DFT results

ZrSSe (S-Zr-Se from the bottom) on PtSe2 bilayer with both layers on AbC sites, sites lettered from the bottom, anions in capitals, strained to a common lattice; rev-vdW-DF2 (remark: not checked against measurements); out-of-plane potential difference (top minus bottom, in vacuum) -3.9 mV; interlayer shear mode (SM) frequency for rigid layers 18.9 cm-1; rigid-layer compressional mode frequency 31.5 cm-1
an extra Co atom in amorphous As2Se3, charge 0, mean over cells; HSE06 on r2SCAN geometries (remark: not checked against measurements; a learned potential made the glass; an electronic state is unsure; the guest binds to a flaw of the glass in some cells; a lower path may be missing); migration barrier over 10 Å from the lowest-energy site 1.50 eV
w-aluminium nitride, O_N–Sc_Al center, charge 0, spin 1/2, about C1 symmetry, nucleus: Sc with 3 N at 2.02 to 2.13 Å and 1 O at 2.14 Å, part of the defect and with the most spin; DD-PBE0 on HSE06 geometries (remark: not checked against measurements); nuclear quadrupole coupling constant of ⁴⁵Sc 23.0 MHz
gas-phase dissociative electron attachment e⁻ + Mg(tBu)2 → Mg(tBu) + tBu⁻; B2GP-PLYP-D3(BJ)//ωB97X-D3(BJ) (remark: not checked against measurements); E_th (thermochemical, 0 K) 2.04 eV